{"compound": "Pt5NiGe3Si", "space_group": "Amm2", "method": "PBEsol", "formation energy [eV/atom]": -0.50}
{"compound": "Ti₃In₂Ga₃", "space_group": "P-6m2", "method": "PET-OMat-S (machine-learned potential)", "formation energy [eV/atom]": -0.19}
{"compound": "Hf₂MoCN₂", "space_group": "P3m1", "method": "PBEsol", "formation energy [eV/atom]": -1.25}
{"compound": "PbSi₅C₅Sn", "space_group": "Cm", "method": "PET-OMat-S (machine-learned potential)", "formation energy [eV/atom]": 0.49}
{"compound": "In4GaSc3N8", "space_group": "P3m1", "method": "r²SCAN", "formation energy [eV/atom]": -0.84}
{"compound": "BeHg₂S₂Se", "space_group": "P3m1", "method": "PBEsol", "formation energy [eV/atom]": -0.36}
{"compound": "Fe₄Co₃Pd", "space_group": "P4/mmm", "method": "AM05", "formation energy [eV/atom]": 0.00}
{"compound": "CoFe₃", "space_group": "P4/mmm", "method": "PET-OMat-S (machine-learned potential)", "formation energy [eV/atom]": -0.04}